Computed values

Formula, Symmetry, Theory, Result
Bi₃InPd₄Ba₂, "P4̄m2, No. 115", r2SCAN+rVV10, Vzz(Ba) -1.53 ×10²¹ V/m²; Ba quadrupolar asymmetry parameter ηQ 0.74; magnitude of the Ba quadrupole coupling constant 8.72 MHz; frequency of the uppermost Ba NQR line 4.74 MHz; Vzz(In) -3.36 ×10²¹ V/m²; In quadrupolar asymmetry parameter ηQ 0.00
double perovskite Ba₂LiIO₆, -, r2SCAN, Vzz(Li) 0.00 ×10²¹ V/m²; Vzz(Ba) 0.00 ×10²¹ V/m²; Vzz(I) 0.00 ×10²¹ V/m²; Vzz(O) 13.9 ×10²¹ V/m²; O quadrupolar asymmetry parameter ηQ 0.00; magnitude of the O quadrupole coupling constant 8.60 MHz
InAgTeS, "Cc, No. 9", r2SCAN+rVV10, Vzz(Te) -28.3 ×10²¹ V/m²; Te quadrupolar asymmetry parameter ηQ 0.55; Vzz(S) -6.19 ×10²¹ V/m²; S quadrupolar asymmetry parameter ηQ 1; magnitude of the S quadrupole coupling constant 10.4 MHz; frequency of the uppermost S NQR line 5.99 MHz
Al₂Ti₄CN, "P3̄m1, No. 164", r2SCAN, Vzz(N) 0.08 ×10²¹ V/m²; N quadrupolar asymmetry parameter ηQ 0.00; magnitude of the N quadrupole coupling constant 0.039 MHz; frequency of the uppermost N NQR line 0.030 MHz